Q: What does MACE-MPA-0 (machine-learned potential) give for neutral interstitial H in rhombohedral rubidium thallium sulfide RbTlS (R3m) (36-atom cell, from the pure elements)?
A: The formation enthalpy is 0.26 eV.

Task: estimate the PET-OMat-S (machine-learned potential) result for a neutral native C interstitial in rhombohedral hafnium titanium carbide Hf6TiC7 (R-3m) (42-atom cell, from the pure elements).
Answer: formation enthalpy 2.47 eV

Q: What does MACE-MPA-0 (machine-learned potential) give for a neutral native Pd interstitial in cubic Np-Pd compound NpPd3 (Pm-3m) (32-atom cell, Pd-rich)?
A: The formation enthalpy is 1.30 eV.

Q: What does PET-MAD-S 1.6 (machine-learned potential) give for a neutral Rh vacancy in SrRhIrGe2 (I-4m2) (25-atom cell, from the pure elements)?
A: The formation enthalpy is 1.67 eV.

Task: estimate the MS0 result for a neutral missing Hf atom in orthorhombic hafnium tantalum silicide HfTa3Si2 (Fmm2) (36-atom cell, from the pure elements) (remark: doubtful: it includes the strain energy of another functional's geometry).
Answer: formation enthalpy 3.65 eV

Q: What does vdW-DF-cx give for a neutral missing Al atom (next to 3 Cu and 3 Pt) in trigonal Pt-Ni-Cu-Al compound Pt2NiCuAl6 (P3m1) (30-atom cell, from the pure elements) (remark: doubtful: it includes the strain energy of another functional's geometry)?
A: The formation enthalpy is 1.72 eV.

Task: estimate the r2SCAN meta-GGA result for neutral antisite Sb on the In sublattice (site 3 of 4) in monoclinic In4Al4As5Sb3 (Cm) (32-atom cell, from the pure elements) (remark: doubtful).
Answer: formation enthalpy 2.00 eV

Q: What does r2SCAN meta-GGA give for a neutral native As interstitial in monoclinic InGa4AsSb4 (Cm) (30-atom cell, from the pure elements)?
A: The formation enthalpy is 2.84 eV.

Q: What does PET-OMAD-S (machine-learned potential) give for a neutral native As interstitial in monoclinic Al8P7As (Pm) (32-atom cell, from the pure elements)?
A: The formation enthalpy is 3.45 eV.

Q: What does PET-OMat-S (machine-learned potential) give for a neutral Ag vacancy (site 4 of 5) in PtAg15 (P-6m2) (32-atom cell, Pt-rich)?
A: The formation enthalpy is 0.70 eV.

Task: estimate the r2SCAN meta-GGA result for a neutral missing Al atom in tetragonal Na2H4AlO4Cl (P4/nmm) (48-atom cell, from the pure elements) (remark: doubtful: the cell isn't fully relaxed).
Answer: formation enthalpy 9.28 eV

Q: What does PBEsol+D3(BJ) give for neutral antisite Si on the Te sublattice in rhombohedral Na2SiTeO6 (R3) (40-atom cell, from the pure elements) (remark: doubtful: it includes the strain energy of another functional's geometry)?
A: The formation enthalpy is -0.75 eV.

Q: What does HSE06 hybrid DFT give for a neutral Al-on-Cu antisite (site 3 of 3) in Ca2Cu4AlGe3 (P-4m2) (30-atom cell, from the pure elements) (remark: doubtful: it includes the strain energy of another functional's geometry)?
A: The formation enthalpy is 0.14 eV.

Task: estimate the HSE06 hybrid DFT result for a neutral missing Ge atom in orthorhombic Sr2GeTe4 (Ama2) (28-atom cell, from the pure elements).
Answer: formation enthalpy 2.12 eV

Q: What does MS1 give for neutral antisite Si on the Ge sublattice in tetragonal CaIr2SiGe (I4mm) (25-atom cell, from the pure elements) (remark: doubtful: it includes the strain energy of another functional's geometry)?
A: The formation enthalpy is -0.29 eV.

Task: estimate the HSE06 hybrid DFT result for a neutral missing Mg atom in tetragonal Mg-Pt-Ga compound MgPt2Ga (I4/mmm) (32-atom cell, from the pure elements) (remark: doubtful: it includes the strain energy of another functional's geometry).
Answer: formation enthalpy 1.72 eV